At the r2SCAN+rVV10 with HSE06 band edges level, Sc on Zr's site in 1T-ZrS2 (P-3m1) (in the growth that favours it most) shows a formation energy with Fermi level in mid gap of 0.55 eV.

According to r2SCAN with HSE06 band edges, the Zn_As defect in monoclinic Zn₃(AsO₄)₂ (P2₁/c, No. 14) has a unpaired electrons (charge +2) of 3, a unpaired electrons (charge +1) of 0.00, a unpaired electrons (charge 0) of 1, a unpaired electrons (charge -1) of 2, a unpaired electrons (charge -2) of 1 and a unpaired electrons (charge -3) of 0.00.

At the DFT (r2SCAN) level, the (110) surface of CsCl-type LaIn (Pm-3m, No. 221) (LaIn termination above LaIn) shows an outer atoms move out from slab middle (In) of -0.13 Å and an outer atoms move out from slab middle (La) of 0.17 Å.

According to DFT (r2SCAN), the (0001) surface of corundum-type Mg₄Ta₂O₉ (Mg termination above 3 O) has a surface energy of 1.23 J/m².